| compound | space group | functional | remark | result |
|---|---|---|---|---|
| HoGdCs2Se4 | #164 | r2SCAN+rVV10 | 4f levels left out | E_hull 1 meV/atom; mass density 5.87 g cm⁻³; M_tot (excl. Ho 4f) 0.00 μB per formula unit |
| AuMo2Nb3 | #123 | r²SCAN | - | zz component of the Mo electric-field-gradient tensor in its principal axis system 1.94 ×10²¹ V/m²; asymmetry parameter of the electric field gradient at Mo 0.00; unsigned quadrupole coupling constant (QCC) of Mo 1.03 MHz; highest-frequency Mo NQR line 0.310 MHz |
| CuAgIn2 | Amm2 | r²SCAN | - | mean atomic volume 19.3 A^3/atom |
| Ga2AuY2 | #12 | r²SCAN | metallic, and in good metals electrons carry most of the heat | K/μ 1.69; v_l 4.46 km/s; shear-wave speed c_s 2.56 km/s; mean sound speed 2.84 km/s; T_D 303 K; minimal lattice thermal conductivity (k_min) 0.68 W/m-K |
| AlCo4Ti | #216 | r²SCAN | - | Bader volume averaged over Ti sites 10.0 Å^3; Bader volume averaged over Co sites 13.5 Å^3; Bader volume averaged over Al sites 9.3 Å^3 |
| Fe3Mn2 | #123 | r²SCAN | - | Mn 3d contribution to N(E_F) in states per eV per Mn atom 0.28; Fe 3d contribution to N(E_F) in states per eV per Fe atom 0.54 |
| Pd7MnSb2Te2 | #139 | r²SCAN | - | Mn local moment 4.21 μ_B |
| Na2YSbTe4 | P2/m | r2SCAN with spin–orbit coupling | - | hole-band spin splitting 0.00 meV; coefficient α of the SOC-induced valence-band spin splitting 0.00 eV Å; SOC-induced conduction-band spin splitting 0.00 meV; k-linear conduction-band spin-splitting coefficient 0.00 eV Å |
| Ir2MgY3 | #123 | r²SCAN | - | formation energy from the elements -0.64 eV/atom |
| NbSe5 | #63 | r2SCAN+rVV10 | - | average Bader charge of Nb 1.61 e; average Bader charge of Se -0.32 e |
| La5Ge3N | #140 | r²SCAN | metallic, and in good metals electrons carry most of the heat | K/μ 1.33; v_l 3.85 km/s; shear-wave speed c_s 2.36 km/s; mean sound speed 2.61 km/s; T_D 256 K; minimal lattice thermal conductivity (k_min) 0.52 W/m-K |
| Y2HfPt9 | P4/mmm | r²SCAN | - | C11 289 GPa; C12 162 GPa; C13 159 GPa; C33 287 GPa; C44 105 GPa; C66 107 GPa |